Computed values

SiO2 (amorphous, 4.1 surface F per nm²), N atom (bonded to 2 H and C, and to Si of the surface) of intact adsorbed BuNH2, coverage 0.69 × 10¹⁴ cm⁻² by r²SCAN ΔSCF on r²SCAN+rVV10 geometries (remark: not checked against measurements; one small patch, and a learned potential made the glass; the surface is metastable, as it has a lower form) => core-level N 1s binding-energy shift (relative to N bonded to 2 H and C in gaseous BuNH2) 2.54 eV, initial-state part of the N 1s shift (relative to N bonded to 2 H and C in gaseous BuNH2) 3.84 eV, final-state (screening) part of the N 1s shift (relative to N bonded to 2 H and C in gaseous BuNH2) -1.30 eV